DFT results

r²SCAN gives O4 Pr1 Sb1 (space group P2_1/c) a ΔE_f of -2.53 eV atom⁻¹.
r²SCAN predicts that F8 K1 Pu2 (space group C2/m) has a Pu spin moment magnitude (with SOC) of 3.86 μ_B and a total spin magnetic moment with spin-orbit coupling of 8.67 μB per formula unit.
r2SCAN+rVV10 shifted to the HSE06 gap predicts that C14H20FNOS (space group P2_1) has an absorption threshold for vertical transitions at α = 1 μm⁻¹ of 5.24 eV, a computed excess of the optical onset over the energy gap of 0.43 eV, an absorption threshold for vertical transitions at α = 10 μm⁻¹ of 5.53 eV, an α at 589 nm (direct transitions only) of 0.00 per μm and a photovoltaic efficiency limit of a 0.5 μm film from direct optical transitions of 0.0 %.
r²SCAN predicts that Ag1 Pt1 Sr2 (space group Amm2) has a Sr 4d projected DOS at the Fermi level (states/eV per Sr atom) of 0.40, a Pt 5d projected DOS at the Fermi level (states/eV per Pt atom) of 0.13 and an Ag 4d projected DOS at the Fermi level (states/eV per Ag atom) of 0.020.
r²SCAN predicts that In5 La2 Rh3 (space group Cmc2_1) has an In 5s orbital occupancy per atom of 1.1, an In 5s-band center vs. E_F (occupied states) of -5.70 eV, an In 5p orbital occupancy per atom of 1.9 and an In 5p-band center vs. E_F (occupied states) of -2.73 eV.
r²SCAN predicts that Al1 In1 O3 (space group Pnma) has an abs(C_Q) for Al of 2.43 MHz and a frequency of the uppermost Al NQR line of 0.720 MHz.
r2SCAN+rVV10 predicts that Pt2 Sb1 Sr2 (space group Immm) has a mean atomic volume of 24.5 Å^3/atom.
r2SCAN+rVV10 predicts that C12H15NO5S (space group P2_1) has a conduction-band density-of-states effective mass of 5.6 m_e, a N_c at 300 K of 3.3e+20 cm⁻³, an energy separation between the two lowest conduction bands of 0.10 eV, a hole effective mass of 8.0 m_e, a hole DOS effective mass of 5.7 m_e and an effective density of states at the valence band edge at 300 K of 3.5e+20 cm⁻³.
r²SCAN gives As2 Ni9 Zn1 (space group I4/mmm) a Ni 3d projected DOS at the Fermi level (states/eV per Ni atom) of 0.67, a Zn 3d projected DOS at the Fermi level (states/eV per Zn atom) of 0.008, an As 4s projected DOS at the Fermi level (states/eV per As atom) of 0.042 and an As 4p projected DOS at the Fermi level (states/eV per As atom) of 0.24.
r2SCAN+rVV10 shifted to the HSE06 gap predicts that C1 N6 O1 (space group Pnma) has a n_a(589 nm) of 1.97, a RI at 589 nm (along b) of 1.41 and a refractive index at 589 nm for light polarized along c of 2.18.
r²SCAN gives Ca1 Pt6 Sc5 (space group Cmmm) an ε_2 at 0.5 eV excluding the intraband (Drude) term of 43, an ε_2 at 0.75 eV excluding the intraband (Drude) term of 13, an ε_2 at 1 eV excluding the intraband (Drude) term of 14, an ε_2 at 1.25 eV excluding the intraband (Drude) term of 18, an ε_2 at 1.5 eV excluding the intraband (Drude) term of 9.2 and an ε_2 at 2 eV excluding the intraband (Drude) term of 8.2.
r²SCAN gives Ag3 Au6 Pd2 (space group C2/m) an ε_2 at 3 eV excluding the intraband (Drude) term of 8.6 and an ε_2 at 5 eV excluding the intraband (Drude) term of 4.8.
r2SCAN+rVV10 gives C4H6Cl2N2OV (space group P-1) a C11 of 17.5 GPa, a C12 of 5.0 GPa, a C13 of 9.6 GPa, a C22 of 21.5 GPa, a C23 of 11.3 GPa and a C33 of 24.3 GPa.
r²SCAN gives Ni1 Ti2 Zn1 (space group P4mm) a C11 of 202 GPa, a C12 of 109 GPa, a C13 of 125 GPa, a C33 of 155 GPa, a C44 of 85.5 GPa and a C66 of 77.9 GPa.
r²SCAN predicts that Mg1 Y1 (space group Cmmm) has an Y 4d projected DOS at the Fermi level (states/eV per Y atom) of 0.82.
r²SCAN gives Mg5Sn3 (space group Cmmm) a reflectivity (450 nm) of 72 %, a reflectivity (550 nm) of 68 %, a reflectivity (633 nm) of 69 % and a reflectivity (650 nm) of 69 %.
r²SCAN predicts that Ag1 Cu1 Sb1 (space group F-43m) has a Cu 3d orbital occupancy per atom of 9.8, a Cu 3d-band center vs. E_F (occupied states) of -3.27 eV, an Ag 4d orbital occupancy per atom of 9.8, an Ag 4d-band center vs. E_F (occupied states) of -4.87 eV, a Sb 5s orbital occupancy per atom of 1.8 and a Sb 5s-band center vs. E_F (occupied states) of -9.55 eV.
r²SCAN gives Y3Au2Al7 (space group R-3m) an Y 4d orbital occupancy per atom of 2.2, an Y 4d-band center vs. E_F (occupied states) of -2.01 eV, an Au 5d orbital occupancy per atom of 9.6, an Au 5d-band center vs. E_F (occupied states) of -5.80 eV, an Al 3p orbital occupancy per atom of 2.3 and an Al 3p-band center vs. E_F (occupied states) of -3.45 eV.
r²SCAN gives Bi3 La1 Pd12 (space group P4/mmm) an interband ε_2 averaged over 800–2500 nm of 40.
r²SCAN gives B6 Fe22 Mg1 (space group Fm-3m) a density of states at the Fermi level of 0.61 per eV per atom.
r2SCAN+rVV10 gives (NH4)2Mg(SO4)2·6H2O (space group P21/c) a nearest-neighbour H–O distance of 0.98 Å, a nearest-neighbour N–H distance of 1.03 Å, a nearest-neighbour S–O distance of 1.48 Å and a nearest-neighbour Mg–O distance of 2.04 Å.
r2SCAN+U+rVV10 shifted to the HSE06 gap predicts that Cl6 In1 Pu1 V1 (space group P-31c) has a computed excess of the optical onset over the energy gap of 0.09 eV, an absorption threshold for vertical transitions at α = 10 μm⁻¹ of 2.90 eV, an α at 589 nm (direct transitions only) of 0.00 per μm and a photovoltaic efficiency limit of a 0.5 μm film from direct optical transitions of 6.8 %.
r2SCAN + spin-orbit coupling predicts that Ag1 Li2 Sb1 (space group F-43m) has a split-off energy Δ_so of 0.52 eV, a valence-band spin splitting of 0.00 meV and a conduction band spin-splitting energy of 0.00 meV.
r²SCAN gives As4 Co1 La2 Pt3 (space group P-4m2) a C11 of 183 GPa, a C12 of 85.1 GPa, a C13 of 105 GPa, a C33 of 196 GPa, a C44 of 59.4 GPa and a C66 of 43.8 GPa.